BaCa$_{2}$Bi$_{2}$ (P$\bar{3}$m1) / HISS (remark: doubtful: the cell and its end members may not have kept one structure) / mixing energy relative to Ba$_{3}$Bi$_{2}$ and Ca$_{3}$Bi$_{2}$ in the P$\bar{3}$m1 structure -73.61 meV per atom